Computed values

Task: estimate the r2SCAN result for a sheet of ZrS2 (-0.75% uniaxial strain along a shortest lattice vector).
Answer: strain energy E_s 0.599 meV atom⁻¹ and uniaxial stress (tension positive) -0.608 N/m